When tetragonal dihafnium silicide (space group I4/mcm) ((001) plane strained biaxially by +2.4%, remaining dimensions unchanged) is calculated with SCAN, the N(E) within ~0.2 eV of EF is 0.351 states/eV per atom.
When cubic Ni-Sn compound NiSn2 (space group Fm-3m) is calculated with PBEsol, the N(E) within ~0.2 eV of EF is 0.389 states/eV per atom, the GH is 34.97 GPa, the Young's modulus (Voigt–Reuss–Hill average) is 93.50 GPa, the Voigt-Reuss-Hill Poisson ratio ν_VRH is 0.337, the longitudinal acoustic velocity (polycrystalline average) is 4.146 km/s and the transverse wave speed cT in a polycrystalline solid is 2.056 km/s.